DFT-PBEsol gives Li4Zn3 in I4/mmm a ΔH_f of -0.11 eV atom⁻¹.
DFT-PBEsol gives SrWO4 in #13 (-1.5% uniaxial deformation along [001]) a unit-cell edge length a of 5.433 angstrom, a lattice constant b of 5.841 angstrom, a lattice constant c of 5.250 angstrom, a crystallographic density D_x of 6.711 g cm⁻³, a mean nearest-neighbour distance of 1.943 angstrom and a shortest O–X distance (X in the first shell) of 1.793 angstrom. In experiments on unstrained SrWO4 (scheelite, I41/a), the density is 6.354 g/cm³.